Compound  Space group  Theory  Result
cesium zinc arsenide CsZnAs  P6₃/mmc  GAM  arithmetic mean of the Voigt and Reuss shear moduli 16.17 GPa; Young's modulus (Voigt–Reuss–Hill average) 39.18 GPa; elastic stiffness coefficient c11 57.25 GPa; elastic stiffness coefficient c12 13.75 GPa; elastic stiffness coefficient c13 6.25 GPa; elastic stiffness coefficient c33 41.24 GPa
CsGaCdBr6  P312  HSE06  lowest zone-center optical phonon frequency (negative if imaginary) 34.70 1/cm